{"formula": "Pb2CdHgS3Se", "sg": "No. 160", "case": "periodic 2/2 multilayer", "xc": "MS1", "remark": "doubtful: it includes the strain energy of another functional's geometry", "formation energy per atom [eV/atom]": -0.33}
{"formula": "alpha-tantalum hemicarbide", "sg": "No. 164", "xc": "rVV10", "formation energy per atom [eV/atom]": -0.58, "expt.": "formation enthalpy = -51 kcal/mol (298 K)"}